First-principles data

crystal  space group  method  remark  result  measured
V2MoO8  Cm  DFT-r2SCAN  without LO-TO splitting  highest Γ-point phonon frequency 1008 cm^-1  -
K2CdGe2F12  R3m  DFT-r2SCAN  -  V/N 15.2 Å³/atom  -
Tl5O2  R3m  vdW-DF3-opt2  -  net spin moment 0.00 μB/atom  -
IrPt2Be2Zn  P4/mmm  DFT-PBEsol  -  net spin moment 0.00 μB/atom  -
Zr2CSe MAX phase  -  isotropic Eliashberg theory in PBEsol  -  superconducting transition temperature from isotropic Eliashberg theory 0.0 K  -
β-SnSe  Cmcm  DFT-r2SCAN  -  hole effective mass in the heaviest direction 0.48 m_0; vertical energy spacing from the valence band edge to the next band below 1.10 eV; smallest splitting between the lowest and next conduction bands near the conduction band minimum 2.19 eV; minimum splitting between the top two valence bands near the VBM 0.96 eV; r²SCAN mean in-plane hole mass 0.09 m_0  SnSe (orthorhombic, distorted NaCl, Pnma): hole mass 0.15 m_e
filled β-cristobalite-type CsTaN2  Fd-3m  DFT-HSE06  -  V/N 21.9 Å³/atom  -
NbSi2P4H  P6_3/mmc  r2SCAN+rVV10  -  crystal density 3.35 g/cc; formation energy with respect to competing phases 12 meV per atom; cohesive energy E_c 4.49 eV/atom  -